Calculated properties

A neutral Sr vacancy in SrB2MnO6 (R-3) (40-atom cell, from the pure elements) was studied in DFT-HSE06 (remark: doubtful: it includes the strain energy of another functional's geometry), where its defect formation enthalpy ΔH$_f$ equals 12.2 eV.
Within vdW-DF2, the point defect Ga$_{Sn}$ in trigonal Ba$_3$LaO$_9$Sn$_2$ (P$\bar{3}$m1) (1 of 4 replaced) is found to have a DOS within ~0.4 eV of E$_F$ of 0.770 states/eV per atom.
tetragonal MoNb$_5$Ti$_2$ (I4/mmm) was studied in HSE03+SOC, where its DOS within ~0.4 eV of E$_F$ equals 1.210 states/eV per atom.
rhombohedral Al$_4$CoIrRh$_2$ (R$\bar{3}$m) was studied in SevenNet-0 (machine-learned potential), where its min. optical phonon freq. at Γ (imag. as negative) equals 88.39 cm^-1.
triclinic ordered Al$_{0.25}$Ga$_{0.75}$Te$_{0.5}$Se$_{0.5}$ (P1) was studied in TM, where its calculated band-gap energy equals 0.9 eV.
Within DFT-PBEsol, the (001) face of monoclinic Ga$_2$Sr$_5$ (C2/c) (d$_{slab}$ = 8.1 Å) is found to have a calculated band-gap energy of 0.0 eV.
The point defect Ta$_{Ti}$ in D019 InTi$_3$ (1 of 18 replaced) was studied in DFT-PBEsol, where its energy of substitution equals 0.3 eV.
A neutral O vacancy (site 4 of 4) in NaMnO4 (P21/c) (24-atom cell) was studied in DFT-PBEsol, where its net spin magnetic moment per cell equals 2 Bohr magnetons and its largest on-site spin moment equals 0.658 Bohr magnetons.
Within r2SCAN+D3(BJ), the (110) face of tetragonal ordered Ba$_{0.25}$Sr$_{0.75}$S (P4/mmm) (d$_{slab}$ = 6.1 Å) is found to have a surface energy σ of 0.5 J m-2.
Within SCAN+rVV10, the point defect Ni$_{V}$ in tetragonal scheelite BiO$_4$V (1 of 4 replaced) (remark: doubtful: it includes the strain energy of another functional's geometry) is found to have an energy of substitution of 9.1 eV.
A sheet of Sn2PtS6 (C2/m) (1 layer) was studied in HSE06@PBE, where its electron affinity (EA) equals 4.6 eV.
The point defect Bi$_{Te}$ (site 3 of 3) in triclinic Ag$_2$BaSSiTe$_3$ (P1) (Bi doping level: 16.7%) was studied in DFT-PBEsol (remark: doubtful), where its net spin magnetic moment per cell equals 0.209 Bohr magnetons and its largest on-site spin moment equals 0.035 Bohr magnetons.
Within PBEsol+DMFT, quadruple perovskite CaMn$_3$O$_{12}$V$_4$ is found to have a maximum long-time d-shell magnetic moment in the paramagnetic phase of 3.957 Bohr magnetons and an instantaneous d-shell moment (maximum over sites) of 4.027 Bohr magnetons.
rhombohedral Fe$_{25}$Ir$_2$ (R3m) (far configuration) was studied in DFT-HSE06 (remark: doubtful: it includes the strain energy of another functional's geometry), where its defect–defect interaction energy (negative if attractive) equals 1.581 eV.
Within DFT-PBEsol, the point defect Hf$_{Sr}$ in monoclinic Al$_4$O$_7$Sr (C2/c) (1 of 4 replaced) (remark: doubtful: two programs disagree under PBEsol) is found to have an energy of substitution of 4.9 eV.
SnGe2SiSe8 (P2) was studied in DFT-PBEsol, where its Debye temperature from elastic constants equals 166.6 K.